Nd2Be2SiO7 (P-421m), at 300 K by r2SCAN meta-GGA → phonon frequency below which 50% of the heat is carried 61 cm-1, phonon frequency below which 90% of the heat is carried 156 cm-1
MgFeCrO4 (P4122), at 600 K by r2SCAN+U → phonon frequency below which 50% of the heat is carried 90 cm-1, phonon frequency below which 90% of the heat is carried 191 cm-1
monoclinic CuInMo$_2$O$_8$ (C2/c, no. 15), at a temperature of 600 K by r2SCAN meta-GGA → phonon frequency below which 50% of the heat is carried 65 cm-1, phonon frequency below which 90% of the heat is carried 306 cm-1
cubic Ba$_4$Cu$_3$SnO$_9$ (Pm$\bar{3}$n, no. 223), at a temperature of 300 K by r2SCAN meta-GGA → phonon frequency below which 50% of the heat is carried 58 cm-1, phonon frequency below which 90% of the heat is carried 178 cm-1
orthorhombic Pd$_2$B (Pnnm, no. 58), at a temperature of 300 K by r2SCAN meta-GGA → phonon frequency below which 50% of the heat is carried 71 cm-1, phonon frequency below which 90% of the heat is carried 151 cm-1
orthorhombic LiSrAs (Pnma, no. 62), at a temperature of 600 K by r2SCAN meta-GGA → phonon frequency below which 50% of the heat is carried 59 cm-1, phonon frequency below which 90% of the heat is carried 116 cm-1
RuGa3 (P42/mnm), at 300 K by r2SCAN meta-GGA → phonon frequency below which 50% of the heat is carried 50 cm-1, phonon frequency below which 90% of the heat is carried 167 cm-1
orthorhombic ordered Ba$_{0.75}$Sr$_{0.25}$Te (Cmmm, no. 65), at a temperature of 600 K by r2SCAN+rVV10 → phonon frequency below which 50% of the heat is carried 44 cm-1, phonon frequency below which 90% of the heat is carried 78 cm-1
CaP (P-62m), at 600 K by r2SCAN meta-GGA → phonon frequency below which 50% of the heat is carried 96 cm-1, phonon frequency below which 90% of the heat is carried 192 cm-1
monoclinic Ag$_2$MgP$_2$S$_6$ (C2/c, no. 15), at a temperature of 300 K by r2SCAN+rVV10 → phonon frequency below which 50% of the heat is carried 37 cm-1, phonon frequency below which 90% of the heat is carried 139 cm-1
orthorhombic MnInHfS$_3$ (Cmcm, no. 63), at a temperature of 300 K by r2SCAN meta-GGA → phonon frequency below which 50% of the heat is carried 67 cm-1, phonon frequency below which 90% of the heat is carried 265 cm-1
monoclinic InAl$_2$As$_3$ (Cc, no. 9), at a temperature of 300 K by r2SCAN+rVV10 → phonon frequency below which 50% of the heat is carried 41 cm-1, phonon frequency below which 90% of the heat is carried 105 cm-1
CuGa2AsS2 (I-4m2), at 600 K by r2SCAN meta-GGA → phonon frequency below which 50% of the heat is carried 40 cm-1, phonon frequency below which 90% of the heat is carried 98 cm-1
tetragonal NiPtHfO$_6$ (P4$_2$nm, no. 102), at a temperature of 600 K by r2SCAN+U → phonon frequency below which 50% of the heat is carried 58 cm-1, phonon frequency below which 90% of the heat is carried 170 cm-1
tetragonal AgZn$_2$AlS$_4$ (I$\bar{4}$2m, no. 121), at a temperature of 600 K by r2SCAN meta-GGA → phonon frequency below which 50% of the heat is carried 31 cm-1, phonon frequency below which 90% of the heat is carried 111 cm-1
tetragonal Ca$_2$Bi (I4/mmm, no. 139), at a temperature of 300 K by r2SCAN+rVV10 → phonon frequency below which 50% of the heat is carried 36 cm-1, phonon frequency below which 90% of the heat is carried 171 cm-1
monoclinic CaFe$_3$O(PO$_4$)$_3$ (P2$_1$/m, no. 11), at a temperature of 600 K by r2SCAN+U → phonon frequency below which 50% of the heat is carried 64 cm-1, phonon frequency below which 90% of the heat is carried 258 cm-1
MgPtO3 (R3c), at 600 K by r2SCAN meta-GGA → phonon frequency below which 50% of the heat is carried 81 cm-1, phonon frequency below which 90% of the heat is carried 169 cm-1
monoclinic Bi$_2$O$_3$ (P2$_1$/c, no. 14), at a temperature of 300 K by r2SCAN meta-GGA → phonon frequency below which 50% of the heat is carried 24 cm-1, phonon frequency below which 90% of the heat is carried 221 cm-1
defect chalcopyrite CdGa2Se4 (I-4), at 300 K by r2SCAN+rVV10 → phonon frequency below which 50% of the heat is carried 32 cm-1, phonon frequency below which 90% of the heat is carried 60 cm-1
tetragonal ordered Mg$_{0.4}$Cd$_{0.6}$Te$_{0.2}$S$_{0.8}$ (I$\bar{4}$m2, no. 119), at a temperature of 300 K by r2SCAN+rVV10 → phonon frequency below which 50% of the heat is carried 40 cm-1, phonon frequency below which 90% of the heat is carried 135 cm-1
monoclinic ordered ZnGeAs$_{1.5}$P$_{0.5}$ (C2, no. 5), at a temperature of 300 K by r2SCAN meta-GGA → phonon frequency below which 50% of the heat is carried 48 cm-1, phonon frequency below which 90% of the heat is carried 104 cm-1
orthorhombic Ba$_2$U$_2$O$_7$ (Imma, no. 74), at a temperature of 300 K by r2SCAN+U → phonon frequency below which 50% of the heat is carried 67 cm-1, phonon frequency below which 90% of the heat is carried 428 cm-1
monoclinic Ca$_2$LaInSe$_4$ (P2/m, no. 10), at a temperature of 300 K by r2SCAN+rVV10 (remark: These force constants put the top of the spectrum at 230 cm⁻¹, where frozen waves give 243, so the fit is doubtful) → phonon frequency below which 50% of the heat is carried 43 cm-1, phonon frequency below which 90% of the heat is carried 112 cm-1
orthorhombic YMnS$_3$ (Pnma, no. 62), at a temperature of 300 K by r2SCAN meta-GGA → phonon frequency below which 50% of the heat is carried 51 cm-1, phonon frequency below which 90% of the heat is carried 208 cm-1
tetragonal Ca$_2$LaAgF$_8$ (I4/mmm, no. 139), at a temperature of 300 K by r2SCAN meta-GGA → phonon frequency below which 50% of the heat is carried 50 cm-1, phonon frequency below which 90% of the heat is carried 215 cm-1
K2YbMgBi2 (P-4m2), at 300 K by r2SCAN+rVV10 → phonon frequency below which 50% of the heat is carried 24 cm-1, phonon frequency below which 90% of the heat is carried 56 cm-1
K4Al3Si3O12 (P-43n), at 600 K by r2SCAN meta-GGA → phonon frequency below which 50% of the heat is carried 60 cm-1, phonon frequency below which 90% of the heat is carried 472 cm-1
triclinic Zn$_2$MnSbO$_6$ (P1, no. 1), at a temperature of 300 K by r2SCAN+U → phonon frequency below which 50% of the heat is carried 60 cm-1, phonon frequency below which 90% of the heat is carried 188 cm-1
SnSe2 (I-42d), at 300 K by r2SCAN+rVV10 → phonon frequency below which 50% of the heat is carried 30 cm-1, phonon frequency below which 90% of the heat is carried 86 cm-1
triclinic Co(SO$_4$)F (P$\bar{1}$, no. 2), at a temperature of 600 K by r2SCAN+U → phonon frequency below which 50% of the heat is carried 78 cm-1, phonon frequency below which 90% of the heat is carried 332 cm-1
TiSn3O8 (Immm), at 600 K by r2SCAN meta-GGA → phonon frequency below which 50% of the heat is carried 92 cm-1, phonon frequency below which 90% of the heat is carried 242 cm-1